Computed values

formula & system & theory & remark & overall reaction energy per removed atom [eV] \\
\hline
Cl-terminated m-HfO2(-111) (9.2 Cl nm⁻²) & reaction Hf* + 4 Cl* + 2 H(Me2amd)(g) → Hf vacancy + HfCl2(Me2amd)2(g) + 2 HCl(g) (Me2amd = N,N'-dimethylacetamidinate) at a top Hf atom (originally bonded to 4 O and 3 Cl), 1.31 nm² cell & r2SCAN+rVV10 & this method missed its lab check on which materials etch; includes the strain of a crowded layer; may include a rearrangement of the surface & 1.59 \\